Calculated properties

crystal  case  method  remark  dopant scattering potential for holes (rms matrix element times cell volume, between states 0.98 Å⁻¹ apart and 0.48 eV from the band edge) [eV Å³]
BP (F-43m) with 6.25% of the P atoms replaced by Ge (2.7×10²¹ cm⁻³)  periodic charge-neutral doping, pristine r2SCAN lattice constants, SOC not included  TASK on r2SCAN geometries  not checked against measurements  99